low quartz (SiO2), nearest-neighbor B_Si–C_O pair, charge 0, spin 1/2, about C1 symmetry, nucleus: O with 2 Si at 1.61 to 1.62 Å, 2.79 Å from the atom with the most spin by HSE06 => ¹⁷O isotropic hyperfine coupling constant -5.60 MHz, ¹⁷O axial hyperfine parameter b with A∥ = a + 2b -2.63 MHz, ¹⁷O quadrupolar coupling constant C_Q -4.72 MHz, quadrupole asymmetry parameter 0.42, site spin magnetisation (Voronoi-cell integration) 0.015 electrons, s-orbital spin population in the atom's PAW sphere 0.001 electrons
monoclinic HfO2 (P21/c), Si on Hf's site next to a vacancy of O, charge -1, spin 1/2, on the O site with 3 Hf at a mean 2.08 Å, about C1 symmetry, nucleus: O with 1 Si at 1.74 Å and 2 Hf at 2.09 to 2.13 Å, 1.74 Å from the atom with the most spin by PBEsol on HSE06 geometries => ¹⁷O isotropic hyperfine coupling constant -6.64 MHz, ¹⁷O axial hyperfine parameter b with A∥ = a + 2b -2.47 MHz, site spin magnetisation (Voronoi-cell integration) 0.030 electrons